Simulation summary

Compound  Case  Method  Remark  Result
AlH3(N(CH3)3) adsorbed on Al/Sc-terminated Al3Sc(111) precovered with 2.5 acac per nm²  2.03 nm² cell, acac: acetylacetonate  rev-vdW-DF2  it may split as it lands  shortest bond from adsorbate Al to surface Al 2.62 Å; d_min(Al–Sc), adsorbate Al to surface Sc 2.83 Å; d_min(H–Sc), adsorbate H to surface Sc 2.15 Å; d_min(H–Al), adsorbate H to surface Al 1.87 Å; d(Al–N) in the adsorbate 2.07 Å; longest C-N bond length in the adsorbate 1.49 Å
Al(N(CH3)2)2Cp adsorbed on Ni2Al3(10-11) with Al termination  -  rev-vdW-DF2  an adsorbate's ring lies on the surface, and has nearly left its metal  shortest bond from adsorbate Al to surface Al 2.53 Å; d_min(N–Al), adsorbate N to surface Al 2.07 Å; d_min(C–Al), adsorbate C to surface Al 2.11 Å; d(Al–N) in the adsorbate 1.98 Å; longest C-N bond length in the adsorbate 1.49 Å; d(Al–C) in the adsorbate 2.04 Å